Computed values

Calculations on the point defect Re_Zn in wurtzite ZnO in P6_3mc with DFT (r2SCAN) (remark: the spin is unsure; this charge state isn't settled) yield a local magnetic moment on the Re atom in charge state +2, within its PAW sphere of 1.23 μ_B.
Calculations on Re on B's site in h-BN in P63/mmc with r²SCAN+rVV10 (remark: the spin is unsure) yield a local magnetic moment on the Re atom in charge state -1, within its PAW sphere of 0.78 μ_B.